DFT results

PBE gives the (001) facet of Ta2YNaN4 (P2/m) an E_vac − EF of 3.17 eV.

r2SCAN gives the (100) facet of AlTi5Sb2 (I4/mcm) an E_vac − EF of 4.19 eV.

PBE predicts that the (110) surface of BaIrP (P213) has an E_vac − EF of 1.99 eV.

LDA gives the (041) facet of Pd4SrLi (Cmmm) an E_vac − EF of 3.74 eV.

r2SCAN gives the (001) facet of ScUSi (P4/nmm) an E_vac − EF of 3.16 eV.

r2SCAN gives the (201) facet of InNi2Pr2 (P4/mbm) (no spin) an E_vac − EF of 3.17 eV.

r2SCAN gives the (211) surface of Pt5SiSb2 (I4/mcm) an E_vac − EF of 4.81 eV.

PBE gives the (001) surface of La2Tl (I4/mmm) an E_vac − EF of 2.69 eV.

PBE predicts that the (110) facet of Ir4BaB4 (P4_2/n) has an E_vac − EF of 2.72 eV.

r2SCAN predicts that the (010) surface of Ra2Rh5B4 (Fmmm) has an E_vac − EF of 2.04 eV.

r²SCAN+rVV10 gives the (310) facet of ThPt3S4 (Pm-3n) an E_vac − EF of 4.75 eV.

r2SCAN gives the (211) facet of GaZr2 (I4/mcm) an E_vac − EF of 4.05 eV.

r²SCAN+rVV10 gives the (101) facet of PdCsTe (P2_1/c) an E_vac − EF of 3.03 eV.

r2SCAN gives the (111) facet of PtLa (Cmcm) an E_vac − EF of 2.93 eV.

PBE gives the (11-20) facet of IrBa (P6_3/mmc) an E_vac − EF of 2.49 eV.

r2SCAN predicts that the (001) facet of RhBaGe (Pnma) has an E_vac − EF of 2.12 eV.